Simulation summary

crystal	system	method	remark	result
unmodified RuAl (110) surface	ordered monolayer of the carboxylic acid C12H25NO2 (R-COOH → RCOO* + ½ H2, R = 11-aminoundecyl)	BEEF-vdW on rev-vdW-DF2 geometries	not checked against measurements; r2SCAN+rVV10's magnetism here may be an artefact; a small difference, which magnifies errors	reaction energy per added molecule (on going from 3.19 to 3.99 per nm², negative if favourable) -2.7 eV; reaction energy per added molecule (on going from 3.99 to 5.32 per nm², negative if favourable) -1.3 eV
pristine (110) surface of rutile TiO2	ordered monolayer of the sulfonic acid C4H10O3S (R-SO3H → RSO3* + H*, R = butyl, H* on a surface anion)	r2SCAN+rVV10 on rev-vdW-DF2 geometries	not checked against measurements; sensitive to the slab's thickness; a small difference, which magnifies errors	reaction energy per added molecule (on going from 2.61 to 3.49 per nm², negative if favourable) -1.1 eV
bare Rh(111)	ordered monolayer of the phosphonic acid C10H6F17O3P (R-PO(OH)2 → RPO3* + H2, R = 1H,1H,2H,2H-perfluorodecyl)	optB88-vdW on rev-vdW-DF2 geometries	not checked against measurements; a small difference, which magnifies errors	reaction energy per added molecule (on going from 2.30 to 2.68 per nm², negative if favourable) -2.6 eV; reaction energy per added molecule (on going from 2.68 to 3.22 per nm², negative if favourable) -2.4 eV
bare m-ZrO2(001) surface	ordered monolayer of the phosphonic acid C18H39O3P (R-PO(OH)2 → RPO3H* + H*, R = octadecyl, H* on a surface anion)	optB88-vdW on rev-vdW-DF2 geometries	not checked against measurements; the surface may rebuild to a lower form; a small difference, which magnifies errors; at one density or more, includes a rearrangement of the surface; at one density or more, protons moved, so the layer isn't quite the equation's product	reaction energy per added molecule (on going from 2.48 to 3.73 per nm², negative if favourable) -5.1 eV
bare β-Ga2O3(010)	ordered monolayer of the sulfonic acid C8H18O3S (R-SO3H → RSO3* + H*, R = octyl, H* on a surface anion)	r2SCAN+rVV10 on rev-vdW-DF2 geometries	not checked against measurements; the uncoated surface has a lower, rebuilt form; a small difference, which magnifies errors	reaction energy per added molecule (on going from 1.46 to 2.91 per nm², negative if favourable) -3.0 eV; reaction energy per added molecule (on going from 2.91 to 4.37 per nm², negative if favourable) -3.2 eV
bare Co(0001) surface	ordered monolayer of the carboxylic acid C7H5F9O2 (R-COOH → RCOO* + ½ H2, R = 1H,1H,2H,2H-perfluorohexyl)	BEEF-vdW on rev-vdW-DF2 geometries	not checked against measurements; a small difference, which magnifies errors	reaction energy per added molecule (on going from 2.72 to 3.17 per nm², negative if favourable) -1.9 eV; reaction energy per added molecule (on going from 3.17 to 3.81 per nm², negative if favourable) -1.0 eV
adsorbate-free θ-phase TaN(0001) with Ta as the top layer	ordered monolayer of the phosphonic acid C4H11O3P (R-PO(OH)2 → RPO3H* + ½ H2, R = butyl)	rev-vdW-DF2	not checked against measurements; the uncoated surface has a lower, rebuilt form; a small difference, which magnifies errors; at one density or more, a head's P has sunk onto the metal, so it's no plain phosphonate; at one density or more, a proton has passed between the heads, so the equation gives their average form; at one density or more, a packing that reacted further is lower, so the layer may not last	reaction energy per added molecule (on going from 3.36 to 3.84 per nm², negative if favourable) -6.2 eV
bare Al(111) surface	ordered monolayer of the amine C12H27N (R-NH2 → RNH2*, R = dodecyl)	BEEF-vdW on rev-vdW-DF2 geometries	not checked against measurements; a thicker slab binds a little more weakly; a small difference, which magnifies errors	reaction energy per added molecule (on going from 3.63 to 4.15 per nm², negative if favourable) 1.5 eV; reaction energy per added molecule (on going from 4.15 to 4.84 per nm², negative if favourable) -1.5 eV
bare Re(0001) surface	ordered monolayer of the thiol C6H6S (R-SH → RS* + ½ H2, R = phenyl)	rev-vdW-DF2	not checked against measurements; a small difference, which magnifies errors	reaction energy per added molecule (on going from 4.36 to 5.08 per nm², negative if favourable) -2.1 eV
bare Au(111) surface	ordered monolayer of the phosphonic acid C7H9O3P (R-PO(OH)2 → RPO3H* + ½ H2, R = benzyl)	BEEF-vdW on rev-vdW-DF2 geometries	not checked against measurements; without the herringbone reconstruction; a small difference, which magnifies errors	reaction energy per added molecule (on going from 3.43 to 3.92 per nm², negative if favourable) 0.7 eV; reaction energy per added molecule (on going from 3.92 to 4.58 per nm², negative if favourable) -0.4 eV
bare AlN(10-10)	ordered monolayer of the phosphonic acid C6H2F5O3P (R-PO(OH)2 → RPO3H* + H*, R = pentafluorophenyl, H* on a surface anion)	r2SCAN+rVV10 on rev-vdW-DF2 geometries	not checked against measurements; a small difference, which magnifies errors; at one density or more, protons moved, so the layer isn't quite the equation's product	reaction energy per added molecule (on going from 2.59 to 3.24 per nm², negative if favourable) -8.3 eV
unmodified TiC (100) surface	ordered monolayer of the thiol C18H38S (R-SH → RS* + ½ H2, R = octadecyl)	optB88-vdW on rev-vdW-DF2 geometries	not checked against measurements; a small difference, which magnifies errors	reaction energy per added molecule (on going from 3.57 to 4.29 per nm², negative if favourable) -1.7 eV; reaction energy per added molecule (on going from 4.29 to 5.36 per nm², negative if favourable) -2.4 eV